Calculated properties

At the MGGAC level, N at the O position (site 2 of 6) in MoW$_2$O$_8$ in Amm2, No. 38 (x_N = 6.25%) shows a N(E) within ~0.4 eV of E$_F$ of 0.185 states/eV per atom.